DFT results

When CB electrons in orthorhombic AlCsH4 is calculated with r²SCAN + spin-orbit coupling, the S (300 K, doping 1e+18 cm⁻³) is -645 μV K⁻¹, the S (300 K, doping 1e+19 cm⁻³) is -448 μV K⁻¹, the S (300 K, doping 1e+20 cm⁻³) is -260 μV K⁻¹ and the S (300 K, doping 1e+21 cm⁻³) is -91 μV K⁻¹. When CB electrons in Ru2SiZr (Fm-3m, cubic) is calculated with HSE06 + spin-orbit coupling, the S (300 K, doping 1e+18 cm⁻³) is -687 μV K⁻¹, the S (300 K, doping 1e+19 cm⁻³) is -489 μV K⁻¹, the S (300 K, doping 1e+20 cm⁻³) is -293 μV K⁻¹ and the S (300 K, doping 1e+21 cm⁻³) is -114 μV K⁻¹.